Relaxed structures from a DFT study of interstitial Ag in ScAl7N8 (Cm)

They can include metastable forms and reference structures, such as a clean host or a free molecule. Learned potentials proposed many of the starting structures, and made any amorphous part.

A periodic cell (AgAl28N32Sc4, charge +3), relaxed in HSE06 with forces of up to 0.21 eV/Å left:
65
Lattice="-5.0116 6.3218 5.4805 5.0116 6.3218 -5.4805 -5.0257 6.3218 -5.484" pbc="T T T"
Al -0.005 11.084 -8.236
Al -2.494 9.554 -7.465
N -0.619 9.511 -7.449
N -0.549 12.647 -7.293
Al -2.447 12.67 -7.338
N -3.209 9.871 -5.769
Sc -4.965 6.399 -5.497
Sc -0.011 9.522 -5.514
N 2.07 9.529 -5.505
N -3.019 12.712 -5.543
N -3.116 15.712 -5.541
N -2.878 6.267 -5.39
Al 2.572 7.972 -4.57
Al -2.472 11.221 -4.58
Al -2.486 14.215 -4.563
N -0.491 7.814 -4.499
N -5.52 8.104 -4.496
N -5.657 11.076 -4.527
N -0.609 11.167 -4.5
N -5.645 14.319 -4.537
N -5.548 17.353 -4.538
Ag -2.949 8.493 -4.406
Al -1.606 6.497 -3.88
Al 0.061 4.743 -2.763
N -3.085 4.782 -2.77
N 1.934 4.827 -2.818
N 1.993 7.928 -2.755
N -3.084 11.037 -2.774
Al -5.004 11.077 -2.781
Al -4.995 14.269 -2.791
N -3.091 14.255 -2.766
Al -5.07 7.943 -2.657
Al 0.13 8.016 -2.713
Al 0.026 11.124 -2.733
N -3.146 7.856 -2.472
N -0.759 6.381 -2.107
Al -2.476 3.172 -1.87
N -0.585 3.206 -1.908
Al -7.516 9.519 -1.861
N -5.641 9.542 -1.908
N -5.521 12.679 -1.872
Al -2.47 12.673 -1.902
N -0.601 12.685 -1.933
Al -2.435 9.52 -1.771
N -0.539 9.521 -1.839
Al -7.428 12.685 -1.801
Al -2.669 6.266 -1.639
Al -0.133 3.306 -0.081
Sc -0.059 6.375 -0.088
Al -4.832 12.683 -0.144
N -2.962 9.535 0.03
Al -0.033 9.488 -0.001
Sc -5.028 9.555 0.015
N -2.957 12.69 -0.043
N -3.099 6.332 0.124
Al -5.036 6.355 0.052
Al -7.694 10.868 0.863
Al -2.407 11.11 0.894
Al -2.503 4.761 1
N -5.617 7.872 0.962
Al -2.496 7.943 0.973
N -5.695 11.278 0.971
Al -4.989 7.914 2.725
N -3.081 4.789 2.8
N -3.083 7.918 2.783

A periodic cell (AgAl28N32Sc4, charge -2, net moment 1 μB), relaxed in HSE06:
65
Lattice="-5.0116 6.3218 5.4805 5.0116 6.3218 -5.4805 -5.0257 6.3218 -5.484" pbc="T T T"
Al 0.101 11.068 -8.348
N -0.396 9.457 -7.639
Al -2.221 9.457 -7.535
N -0.49 12.534 -7.287
Al -2.403 12.583 -7.279
Ag -4.274 9.457 -6.21
N -2.186 9.457 -5.604
Sc -0.042 9.457 -5.578
N -2.897 6.369 -5.463
Al 0.081 6.354 -5.51
Sc -4.998 6.608 -5.477
N 2.176 9.457 -5.466
Sc -4.998 12.306 -5.477
N -2.897 12.544 -5.463
Al -4.933 15.779 -5.457
N -2.98 15.778 -5.402
Al -2.286 7.892 -4.566
Al -2.286 11.022 -4.566
Al -2.415 14.128 -4.55
N -5.513 14.202 -4.627
N -5.513 17.355 -4.627
Al 2.252 7.745 -4.386
N -0.335 7.808 -4.426
N -0.335 11.105 -4.426
N -5.966 7.797 -4.117
N -5.966 11.117 -4.117
Al -4.911 14.168 -2.867
N -3.051 4.761 -2.766
Al 0.067 4.802 -2.828
N 2.048 4.751 -2.82
N -3.061 7.906 -2.774
N -3.061 11.007 -2.774
N -3.051 14.152 -2.766
Al -4.991 7.876 -2.587
Al 0.017 7.87 -2.607
Al -4.991 11.038 -2.587
Al 0.017 11.043 -2.607
N 1.875 7.862 -2.533
Al -2.367 3.135 -2.013
Al -2.481 6.3 -1.872
N -0.628 6.29 -1.916
Al -2.481 12.613 -1.872
N -0.628 12.623 -1.916
N -5.577 9.457 -1.756
Al -2.471 9.457 -1.815
N -0.572 9.457 -1.781
Al -7.414 12.652 -1.799
N -5.502 12.701 -1.806
Al -7.479 9.457 -1.746
Al -4.93 6.238 -0.03
N -3.033 6.322 -0.046
N -2.941 9.457 0.01
N -3.033 12.591 -0.046
Sc -5.04 9.457 0.273
Al -0.993 3.135 0.606
N -5.574 7.614 0.887
Al -2.365 7.866 0.856
Al -2.365 11.047 0.856
Al -7.426 11.107 0.93
N -5.574 11.299 0.887
Al -2.76 4.846 1.094
Al -4.944 7.789 2.652
N -2.963 7.84 2.66
N -5.692 9.457 2.712
N -3.137 4.729 2.948

A periodic cell (AgAl28N32Sc4, net moment 1 μB), relaxed in HSE06:
65
Lattice="-5.0116 6.3218 5.4805 5.0116 6.3218 -5.4805 -5.0257 6.3218 -5.484" pbc="T T T"
Al 0.081 11.119 -8.295
Al -2.202 9.438 -7.477
N -0.364 9.497 -7.548
Al 2.402 9.491 -7.447
Al -2.396 12.636 -7.294
N -0.492 12.664 -7.332
Ag -4.006 10.135 -6.018
Sc -4.984 6.443 -5.47
N -2.897 6.383 -5.467
N -2.174 9.421 -5.487
Sc -0.076 9.485 -5.496
N 2.097 9.498 -5.486
Sc -5.009 12.549 -5.466
N -2.844 12.651 -5.469
Al -4.965 15.82 -5.465
N -3.015 15.826 -5.452
Al -2.423 14.23 -4.563
N -5.552 17.36 -4.569
Al 2.334 7.798 -4.455
Al -2.244 7.854 -4.509
Al -2.236 11.126 -4.502
N -5.572 14.308 -4.55
N -0.339 7.75 -4.437
N -5.809 7.968 -4.431
N -0.339 11.235 -4.445
N -5.927 11.098 -4.343
N 2.02 4.737 -2.763
N -3.06 4.802 -2.779
N -3.059 7.944 -2.784
Al -4.989 7.958 -2.762
N -3.047 11.062 -2.77
Al -4.925 14.194 -2.814
N -3.063 14.186 -2.783
Al 0.002 4.777 -2.725
Al -5 11.059 -2.746
Al 0.063 7.887 -2.648
N 1.94 7.888 -2.622
Al 0.047 11.113 -2.636
N -0.718 3.13 -1.921
N -0.638 6.341 -1.908
Al -2.506 6.362 -1.857
N -5.607 9.5 -1.919
Al -2.43 9.495 -1.855
Al -2.488 12.647 -1.854
N -0.611 12.687 -1.898
Al -7.496 9.5 -1.811
N -0.525 9.497 -1.822
Al -7.415 12.677 -1.805
N -5.507 12.667 -1.817
Al -4.969 6.401 -0.009
N -3.067 6.411 -0.033
Sc -4.973 9.506 0.003
N -2.913 9.499 -0.028
Al -4.941 12.604 0.01
N -3.035 12.596 -0.024
Al -1.037 3.206 0.137
Al -2.422 7.935 0.898
Al -7.452 11.107 0.915
Al -2.406 11.054 0.894
Al -2.751 4.892 1.045
N -5.561 7.855 0.977
N -5.578 11.153 0.982
Al -4.98 7.91 2.74
N -3.019 7.91 2.732
N -3.106 4.785 2.892

A periodic cell (AgAl28N32Sc4, charge +3), relaxed in DD-RSH-CAM with forces of up to 0.18 eV/Å left:
65
Lattice="-5.0116 6.3218 5.4805 5.0116 6.3218 -5.4805 -5.0257 6.3218 -5.484" pbc="T T T"
Al -0.003 11.079 -8.24
Al -2.496 9.552 -7.47
N -0.622 9.512 -7.443
N -0.545 12.647 -7.299
Al -2.442 12.672 -7.341
N -3.217 9.892 -5.777
Sc -4.962 6.388 -5.498
Sc 0 9.519 -5.51
N 2.083 9.526 -5.508
N -3.01 12.715 -5.543
N -3.107 15.717 -5.537
N -2.88 6.261 -5.389
Al 2.573 7.968 -4.569
Al -2.468 11.232 -4.578
Al -2.484 14.218 -4.563
N -0.504 7.821 -4.491
N -5.51 8.101 -4.5
N -5.661 11.076 -4.525
N -0.608 11.168 -4.504
N -5.647 14.323 -4.534
N -5.56 17.349 -4.535
Ag -2.962 8.512 -4.417
Al -1.632 6.524 -3.861
Al 0.057 4.747 -2.762
N -3.082 4.784 -2.771
N 1.932 4.825 -2.816
N 1.989 7.929 -2.755
N -3.084 11.03 -2.778
Al -5.003 11.073 -2.781
Al -4.997 14.269 -2.789
N -3.095 14.252 -2.767
Al -5.059 7.939 -2.661
Al 0.127 8.015 -2.712
Al 0.024 11.125 -2.735
N -3.126 7.838 -2.497
N -0.751 6.373 -2.099
Al -2.473 3.168 -1.878
N -0.587 3.205 -1.907
Al -7.515 9.517 -1.863
N -5.638 9.535 -1.913
N -5.52 12.677 -1.867
Al -2.475 12.674 -1.897
N -0.606 12.683 -1.935
Al -2.429 9.512 -1.773
N -0.535 9.522 -1.834
Al -7.426 12.679 -1.798
Al -2.664 6.259 -1.636
Al -0.147 3.309 -0.081
Sc -0.051 6.378 -0.081
Al -4.85 12.684 -0.129
N -2.966 9.534 0.023
Al -0.026 9.491 0.006
Sc -5.031 9.556 0.016
N -2.968 12.688 -0.041
N -3.097 6.331 0.121
Al -5.034 6.357 0.051
Al -7.668 10.871 0.859
Al -2.413 11.108 0.894
Al -2.501 4.762 1.001
N -5.616 7.87 0.962
Al -2.496 7.946 0.97
N -5.704 11.288 0.98
Al -4.991 7.911 2.723
N -3.082 4.786 2.797
N -3.083 7.916 2.782

A periodic cell (AgAl28N32Sc4, charge +3), relaxed in DD-RSH-CAM with forces of up to 0.11 eV/Å left:
65
Lattice="-5.0116 6.3218 5.4805 5.0116 6.3218 -5.4805 -5.0257 6.3218 -5.484" pbc="T T T"
Al -0.008 11.085 -8.237
Al -2.498 9.57 -7.464
N -0.626 9.516 -7.438
Al -2.445 12.671 -7.332
N -0.549 12.656 -7.299
N -3.241 9.95 -5.773
Sc -4.97 6.385 -5.493
Sc -0.002 9.512 -5.507
N 2.074 9.531 -5.502
N -3.017 12.706 -5.535
N -3.116 15.706 -5.536
N -2.876 6.236 -5.382
Al 2.568 7.963 -4.57
Al -2.466 11.225 -4.553
Al -2.489 14.212 -4.562
N -0.45 7.784 -4.504
N -5.546 8.082 -4.505
Ag -2.897 8.419 -4.453
N -5.667 11.079 -4.523
N -0.606 11.162 -4.502
N -5.644 14.315 -4.536
N -5.559 17.341 -4.533
Al -1.555 6.462 -3.917
Al 0.06 4.734 -2.764
N -3.086 4.788 -2.771
N 1.931 4.835 -2.819
Al -5.003 11.083 -2.783
N -3.085 11.072 -2.763
Al -4.999 14.272 -2.788
N -3.095 14.267 -2.764
N 1.994 7.929 -2.749
Al -5.107 7.961 -2.683
Al 0.132 8.01 -2.723
Al 0.027 11.133 -2.735
N -3.194 7.914 -2.406
N -0.77 6.377 -2.118
Al -2.472 3.176 -1.868
N -0.588 3.205 -1.898
Al -7.527 9.524 -1.862
N -5.656 9.552 -1.917
N -5.522 12.682 -1.869
Al -2.466 12.689 -1.897
N -0.599 12.688 -1.933
N -0.534 9.522 -1.845
Al -2.425 9.569 -1.777
Al -7.425 12.678 -1.793
Al -2.664 6.27 -1.652
Al -4.809 12.668 -0.15
Al -0.161 3.292 -0.056
Sc -0.057 6.37 -0.088
Al -5.038 6.354 0.05
Sc -5.021 9.534 -0.001
N -2.958 9.537 0.023
Al -0.032 9.485 0.002
N -2.946 12.683 -0.044
N -3.098 6.34 0.113
Al -7.68 10.856 0.859
Al -2.411 11.109 0.898
Al -2.506 4.767 1
N -5.619 7.866 0.967
Al -2.491 7.948 0.973
N -5.678 11.251 0.962
Al -4.991 7.914 2.73
N -3.087 4.794 2.796
N -3.081 7.927 2.793

A periodic cell (AgAl28N32Sc4, charge -2, net moment 1 μB), relaxed in DD-RSH-CAM with forces of up to 0.11 eV/Å left:
65
Lattice="-5.0116 6.3218 5.4805 5.0116 6.3218 -5.4805 -5.0257 6.3218 -5.484" pbc="T T T"
Al 0.1 11.067 -8.344
N -0.385 9.457 -7.631
Al -2.209 9.457 -7.526
N -0.488 12.54 -7.284
Al -2.401 12.582 -7.279
Ag -4.262 9.456 -6.208
N -2.174 9.457 -5.6
Sc -0.043 9.457 -5.565
Al 0.08 6.348 -5.504
N -2.896 6.363 -5.466
Sc -4.995 6.597 -5.479
N 2.185 9.457 -5.458
Sc -4.996 12.316 -5.479
N -2.896 12.55 -5.466
Al -4.942 15.778 -5.454
N -2.986 15.778 -5.407
Al -2.29 7.891 -4.569
Al -2.29 11.023 -4.569
Al -2.411 14.129 -4.551
N -5.518 14.204 -4.62
N -5.518 17.353 -4.62
Al 2.267 7.738 -4.385
N -0.345 7.799 -4.428
N -0.344 11.114 -4.429
N -5.963 7.797 -4.124
N -5.963 11.117 -4.124
Al -4.912 14.168 -2.864
N 2.047 4.746 -2.815
N -3.055 4.764 -2.77
Al 0.058 4.795 -2.829
N -3.061 7.904 -2.769
N -3.061 11.009 -2.769
N -3.055 14.149 -2.77
Al -4.993 7.875 -2.596
Al 0.016 7.866 -2.616
Al -4.994 11.038 -2.596
Al 0.016 11.047 -2.617
N 1.872 7.859 -2.539
Al -2.381 3.135 -2.02
Al -2.479 6.3 -1.873
N -0.628 6.289 -1.917
Al -2.479 12.614 -1.873
N -0.628 12.624 -1.917
N -5.584 9.457 -1.768
Al -2.465 9.457 -1.817
N -0.566 9.457 -1.785
Al -7.413 12.653 -1.799
N -5.5 12.695 -1.804
Al -7.488 9.457 -1.749
Al -4.931 6.244 -0.023
N -3.034 6.326 -0.043
N -2.941 9.457 0.007
N -3.034 12.588 -0.043
Sc -5.04 9.457 0.25
Al -0.984 3.135 0.604
N -5.571 7.625 0.887
Al -2.367 7.87 0.862
Al -2.367 11.043 0.861
Al -7.423 11.106 0.929
N -5.57 11.288 0.888
Al -2.745 4.854 1.095
Al -4.954 7.796 2.652
N -2.965 7.846 2.666
N -5.702 9.457 2.741
N -3.139 4.732 2.942

A periodic cell (AgAl28N32Sc4, charge +3), relaxed in r2SCAN with forces of up to 0.19 eV/Å left:
65
Lattice="-5.0116 6.3218 5.4805 5.0116 6.3218 -5.4805 -5.0257 6.3218 -5.484" pbc="T T T"
Al -0.002 11.086 -8.239
N -0.623 9.514 -7.454
Al -2.498 9.56 -7.461
N -0.544 12.645 -7.294
Al -2.44 12.673 -7.342
N -3.208 9.883 -5.772
Sc -4.966 6.399 -5.498
Sc -0.009 9.52 -5.513
N 2.076 9.531 -5.505
N -3.013 12.712 -5.547
N -3.121 15.707 -5.541
N -2.871 6.258 -5.395
Al 2.57 7.968 -4.574
Al -2.479 11.213 -4.578
Al -2.489 14.212 -4.561
N -0.467 7.802 -4.498
N -5.536 8.103 -4.493
N -5.661 11.071 -4.525
N -0.614 11.168 -4.497
N -5.648 14.319 -4.535
N -5.554 17.348 -4.538
Ag -2.934 8.495 -4.39
Al -1.601 6.497 -3.887
Al 0.062 4.74 -2.768
N -3.085 4.783 -2.766
N 1.933 4.834 -2.82
N 1.994 7.93 -2.755
N -3.088 11.048 -2.768
Al -5.007 11.082 -2.781
Al -4.995 14.269 -2.79
N -3.092 14.259 -2.764
Al -5.066 7.944 -2.663
Al 0.133 8.018 -2.71
Al 0.024 11.124 -2.734
N -3.154 7.867 -2.455
N -0.76 6.381 -2.116
Al -2.474 3.173 -1.867
N -0.584 3.207 -1.905
Al -7.52 9.52 -1.861
N -5.648 9.542 -1.918
N -5.524 12.682 -1.873
Al -2.471 12.677 -1.901
N -0.603 12.686 -1.938
Al -2.439 9.524 -1.775
N -0.542 9.523 -1.842
Al -7.43 12.681 -1.803
Al -2.661 6.275 -1.641
Al -0.119 3.299 -0.074
Sc -0.059 6.373 -0.09
Al -4.829 12.677 -0.147
N -2.953 9.533 0.031
Al -0.035 9.486 -0.003
Sc -5.027 9.55 0.012
N -2.957 12.686 -0.044
N -3.1 6.333 0.125
Al -5.036 6.353 0.052
Al -7.692 10.863 0.864
Al -2.409 11.11 0.895
Al -2.504 4.762 0.997
N -5.621 7.867 0.965
Al -2.498 7.944 0.979
N -5.7 11.275 0.969
Al -4.989 7.918 2.726
N -3.085 4.789 2.797
N -3.086 7.919 2.791

A periodic cell (AgAl28N32Sc4, net moment 1 μB), relaxed in DD-RSH-CAM:
65
Lattice="-5.0116 6.3218 5.4805 5.0116 6.3218 -5.4805 -5.0257 6.3218 -5.484" pbc="T T T"
Al 0.081 11.115 -8.294
Al -2.201 9.439 -7.471
N -0.367 9.496 -7.548
Al 2.406 9.489 -7.452
Al -2.394 12.636 -7.292
N -0.492 12.664 -7.331
Ag -4.008 10.132 -6.019
Sc -4.986 6.441 -5.47
N -2.898 6.384 -5.465
N -2.167 9.424 -5.486
Sc -0.074 9.485 -5.495
N 2.102 9.499 -5.485
Sc -5.011 12.551 -5.467
N -2.848 12.647 -5.469
Al -4.967 15.82 -5.463
N -3.016 15.825 -5.452
Al -2.422 14.226 -4.563
N -5.554 17.358 -4.565
Al 2.344 7.798 -4.454
Al -2.244 7.857 -4.511
Al -2.234 11.124 -4.501
N -5.573 14.307 -4.549
N -0.342 7.75 -4.437
N -5.805 7.974 -4.435
N -0.341 11.236 -4.445
N -5.924 11.097 -4.345
N 2.02 4.736 -2.76
N -3.063 4.801 -2.779
N -3.059 7.944 -2.784
Al -4.991 7.96 -2.763
N -3.048 11.062 -2.769
Al -4.926 14.197 -2.814
N -3.067 14.186 -2.784
Al -0.002 4.778 -2.727
Al 0.063 7.885 -2.653
Al -5.004 11.058 -2.745
N 1.939 7.886 -2.624
Al 0.048 11.115 -2.64
N -0.722 3.129 -1.928
N -0.639 6.342 -1.909
Al -2.507 6.362 -1.858
N -5.611 9.5 -1.919
Al -2.426 9.496 -1.854
Al -2.489 12.647 -1.854
N -0.613 12.685 -1.9
Al -7.499 9.5 -1.812
N -0.522 9.497 -1.824
Al -7.415 12.678 -1.803
N -5.508 12.667 -1.816
Al -4.965 6.399 -0.006
N -3.065 6.412 -0.031
Sc -4.974 9.505 0.002
N -2.913 9.499 -0.028
Al -4.94 12.606 0.014
N -3.034 12.597 -0.021
Al -1.04 3.209 0.135
Al -2.421 7.938 0.9
Al -7.45 11.108 0.915
Al -2.405 11.052 0.897
Al -2.741 4.896 1.048
N -5.562 7.852 0.975
N -5.578 11.155 0.98
Al -4.985 7.907 2.737
N -3.02 7.912 2.735
N -3.107 4.787 2.891

A periodic cell (AgAl28N32Sc4, charge +2, atomic moments summing to 0.8 μB), relaxed in r2SCAN with forces of up to 0.16 eV/Å left:
65
Lattice="-5.0116 6.3218 5.4805 5.0116 6.3218 -5.4805 -5.0257 6.3218 -5.484" pbc="T T T"
Al 0.021 11.063 -8.226
N -0.622 9.5 -7.434
Al -2.5 9.589 -7.435
N -0.5 12.648 -7.306
Al -2.41 12.668 -7.328
N -3.236 10.016 -5.729
Sc -0.019 9.484 -5.489
N 2.063 9.501 -5.496
N -2.951 12.73 -5.518
N -3.083 15.697 -5.528
Al -0.032 12.668 -5.421
Ag -2.834 8.161 -5.153
Al 2.579 7.933 -4.568
N -0.449 7.746 -4.487
N -5.556 8.05 -4.527
N -5.669 11.051 -4.488
Al -2.46 11.206 -4.548
N -0.591 11.152 -4.492
Al -2.461 14.214 -4.546
N -5.625 14.287 -4.52
N -5.569 17.281 -4.51
Al -1.697 6.586 -3.752
N 1.943 4.829 -2.828
Al -4.935 7.918 -2.752
Al -4.97 11.049 -2.762
N -3.067 11.04 -2.755
Al -4.993 14.246 -2.763
Al 0.062 4.74 -2.729
N -3.06 4.768 -2.75
N -3.023 7.788 -2.668
N 2.006 7.905 -2.747
Al 0.151 7.977 -2.698
Al 0.036 11.093 -2.729
N -3.086 14.246 -2.749
N -0.737 6.353 -2.044
N -0.569 3.188 -1.868
Al -2.429 9.442 -1.872
Al -7.474 9.478 -1.86
N -5.587 9.482 -1.931
Al -2.475 12.646 -1.894
N -0.6 12.658 -1.943
Al -2.461 3.156 -1.846
N -0.517 9.494 -1.838
Al -7.421 12.608 -1.824
N -5.513 12.647 -1.847
Al -2.685 6.279 -1.602
Sc 0.002 6.329 -0.063
Al -4.847 12.641 -0.086
Al -0.091 3.282 -0.022
Sc -5.011 9.544 0.016
N -2.944 9.488 -0.02
Al -0.004 9.454 0.002
N -7.934 12.422 0.021
Sc -10.028 12.646 -0.007
N -2.952 12.646 -0.039
N -3.108 6.32 0.158
Al -7.599 10.835 0.883
Al -2.414 11.06 0.881
Al -2.501 4.726 0.997
N -5.592 7.868 0.988
Al -2.477 7.933 0.973
N -5.697 11.272 1.022
N -3.073 4.739 2.787
Al -4.98 7.904 2.754
N -3.066 7.91 2.804

A periodic cell (AgAl28N32Sc4, charge +2, atomic moments summing to 0.8 μB), relaxed in r2SCAN with forces of up to 0.16 eV/Å left:
65
Lattice="-5.0116 6.3218 5.4805 5.0116 6.3218 -5.4805 -5.0257 6.3218 -5.484" pbc="T T T"
Al 0.076 11.048 -8.233
N -0.575 9.483 -7.411
Al -2.5 15.698 -7.435
Al -2.462 9.488 -7.341
Al -2.41 12.619 -7.328
N -0.5 12.64 -7.306
N -3.236 15.271 -5.729
N -2.923 6.543 -5.459
Sc 0 9.422 -5.465
N 2.067 9.478 -5.5
N -3.083 9.59 -5.528
N -2.951 12.558 -5.518
Al -0.032 12.619 -5.421
Al 2.598 7.906 -4.6
Al -2.587 8.13 -4.598
N -0.685 7.694 -4.458
N -5.569 8.006 -4.51
N -5.625 11 -4.519
Al -2.461 11.074 -4.546
N -0.58 11.098 -4.493
Al -2.46 14.082 -4.548
N -5.669 14.236 -4.488
N -5.556 17.238 -4.527
Al -1.697 6.057 -3.752
N 1.943 7.815 -2.828
Al -4.993 11.041 -2.763
Al -4.97 14.238 -2.762
N -3.067 14.247 -2.755
Al 0.151 4.667 -2.698
N 2.006 4.739 -2.747
N -3.023 4.856 -2.668
Al -4.99 7.902 -2.746
N -3.06 7.876 -2.75
Al 0.062 7.904 -2.729
N -3.086 11.042 -2.749
Al 0.032 11.061 -2.727
N -0.737 6.291 -2.045
N -5.634 9.466 -1.954
Al -2.429 3.202 -1.871
N -0.569 9.456 -1.868
Al -2.475 12.641 -1.894
N -0.6 12.629 -1.943
N -0.517 3.15 -1.838
Al -2.461 9.487 -1.846
N -5.513 12.641 -1.847
Al -7.421 12.68 -1.824
Al -2.685 6.365 -1.602
Sc 0.002 6.314 -0.063
Al -4.847 12.646 -0.086
Al -0.004 3.19 0.002
Al -0.091 9.362 -0.022
Sc -5.031 9.481 -0.009
N -2.949 9.464 -0.016
Sc -10.028 12.642 -0.007
N -2.952 12.641 -0.039
N -3.108 6.324 0.158
Ag -7.845 10.804 0.327
Al -2.433 11.033 0.913
Al -2.476 4.711 0.973
N -5.603 7.813 0.989
Al -2.502 7.917 0.997
N -5.46 11.219 0.993
N -3.066 4.734 2.804
Al -4.975 7.872 2.751
N -3.073 7.904 2.787

A periodic cell (AgAl28N32Sc4, atomic moments summing to 0.7 μB), relaxed in r2SCAN with forces of up to 0.19 eV/Å left:
65
Lattice="-5.0116 6.3218 5.4805 5.0116 6.3218 -5.4805 -5.0257 6.3218 -5.484" pbc="T T T"
Al 0.014 11.06 -8.225
N -0.598 9.501 -7.404
Al -2.483 9.5 -7.292
Al -2.403 12.676 -7.287
N -0.494 12.666 -7.297
Ag -4.005 16.468 -6.01
N -2.839 6.327 -5.472
Al 0.043 6.402 -5.493
N 1.944 6.408 -5.511
Al -4.962 9.5 -5.468
N -3.013 9.504 -5.451
Sc 0.04 9.504 -5.476
N 2.106 9.5 -5.51
N -2.889 12.703 -5.468
Sc -4.981 12.765 -5.471
Sc -5.009 18.884 -5.464
Al -2.426 7.906 -4.562
Al 2.591 7.935 -4.584
N -5.554 11.035 -4.568
Al -2.44 11.107 -4.563
N -0.554 7.849 -4.5
N -5.574 7.996 -4.547
N -0.569 11.157 -4.494
Al -2.244 14.173 -4.505
N -5.812 14.286 -4.425
N -5.923 17.416 -4.342
N -3.049 4.74 -2.769
Al -4.928 7.872 -2.813
N -3.066 7.865 -2.782
N 1.989 7.908 -2.75
Al -4.932 11.121 -2.815
N -3.063 11.124 -2.776
Al -4.988 14.278 -2.76
N -3.062 14.265 -2.785
Al 0.034 7.91 -2.741
Al 0.007 11.098 -2.722
Al 0.048 4.791 -2.637
N 1.907 4.786 -2.591
N -5.382 9.498 -2.074
Al -7.221 9.438 -1.995
Al -2.611 9.491 -1.965
Al -2.429 3.172 -1.857
Al -2.487 6.325 -1.856
N -0.613 6.365 -1.905
N -0.721 9.451 -1.927
N -5.505 12.663 -1.852
Al -2.509 12.684 -1.855
N -0.643 12.662 -1.91
N -0.525 3.176 -1.824
Al -7.408 12.64 -1.817
Al -4.941 6.282 0.011
N -3.035 6.276 -0.026
N -7.189 9.418 -0.004
Sc -5.084 9.486 -0.017
N -2.909 9.495 -0.009
Al -1.032 9.52 0.137
Al -2.405 4.735 0.893
N -5.352 7.747 1.048
Al -2.679 7.801 1.026
Al -7.248 11.125 0.98
N -5.35 11.24 1.037
Al -2.746 11.206 1.041
N -2.991 4.74 2.716
Al -4.95 7.886 2.836
N -3.075 7.89 2.86
